DFT results

Formula	Symmetry	Theory	Minimum Fe–O interatomic distance [Å]	Minimum Fe–Rh interatomic distance [Å]
Fe3RhO	Pm-3m	r2SCAN	1.94	2.74